Calculated properties

A surface Ni atom (bonded to 4 Si, and to I of the adsorbate; 0.1 Å above the adsorbate-free surface's top heavy atom; one of 2 alike) beside intact adsorbed SiI4 on bare NiSi (010) substrate (Pnma axes, b < a, c) (adsorption density 0.89 nm⁻²) was studied in RPBE ΔSCF on r2SCAN+rVV10 geometries (remark: its lab check passed, but had no case like this; the thin slab distorts; the surface is metastable, as it has a lower form; partly dissociated, with a bond stretched by over 18%; at best metastable, as a reacted form is lower), where its Ni 2p3/2 relative binding energy (substrate line set to zero) equals -0.72 eV. Within RPBE+D4, Ti at the Cu(111)/h-BN interface (coherent, 2 BN layers) (interfacial solute density of one atom per 0.66 nm², 1:1 surface cells in coincidence at 0°, BN side strained by 0.7% and 0.7%) (remark: not checked against measurements; an idealized interface, with no sites tried inside the BN) is found to have a solute binding energy at the most stable site relative to a substitutional site in bulk Cu, negative if bound of -0.17 eV. the aqueous cleavage of the Si-O bond of Si-OH at a corner of the cube Si8O12, whose other corners bear H (a cluster model of SiO2) by OH⁻ (3 extra explicit H2O, [etchant] = 1 M, associative pathway) was studied in ωB97M-V/SMD//B3LYP-D4 (remark: this method missed its lab check), where its Gibbs free energy barrier at 25 °C (largest rise from the reactants or any preceding minimum) equals 65.3 kJ mol⁻¹, its base-10 logarithm of the per-bond Eyring rate in s⁻¹ at 25 °C and an etchant concentration of 1 mol L⁻¹ equals 1.4 and its per-bond log_10(k<sub>TST</sub>/L mol⁻¹ s⁻¹) at 25 °C in the dilute limit equals 4.7. Within DFT (r2SCAN), an O atom (bonded to 3 In and 1 Ga; 3.05 Å from the defect) at an O vacancy holding one H (charge -1; as H on metal; the missing O was bonded to 1 In and 2 Zn; nearest metals Zn at 1.8 Å, In at 1.9 Å, Zn at 1.9 Å, In at 3.1 Å and Ga at 3.5 Å) in amorphous InGaZnO_x (In/Ga/Zn molar ratio 3/1/2) (remark: not checked against measurements; a learned potential made the glass; it may ionize in a larger cell; metals trap two of the electrons, and in HSE06 such forms are almost never as stable as charge +1; without the cell's charged background, about 0.2 eV higher per unit of positive charge; with the core hole its sign may differ) is found to have an initial-state O 1s core-level shift (CLS) from the mean O binding energy in the defect-free film of 0.69 eV and a ΔE<sub>B</sub>(O 1s, initial state) with respect to the same site in the defect-free cell of -0.12 eV.